Computed values

- NbMoSSe3 in P3m1, +1% [1-100] uniaxial strain: PBE+D3(BJ) unit-cell edge length a 3.334 Å, c lattice constant 12.44 Å, crystallographic density Dx 6.393 g cm⁻³, mean NN distance 2.518 Å, shortest Se nearest-neighbour distance 2.543 Å, distance from Se to its farthest first-shell neighbor 2.579 Å
- MgSn2O3 in Cmc21: DFT-PBEsol volume per atom 17 Å3/atom
- mercury zinc gallium phosphide HgZnGaP2 in P2/m: DFT-PBE crystallographic density Dx 6.800 g cm⁻³, mean NN distance 2.550 Å, unit-cell edge length a 5.294 Å, cell parameter along the b axis 3.507 Å, c lattice constant 5.412 Å, β (conventional cell) 104.9 degrees
- AlB2-type TiB2 in P6/mmm: DFT-r2SCAN (remark: without LO-TO splitting) maximum zone-center phonon frequency (no LO-TO splitting) 894 cm^-1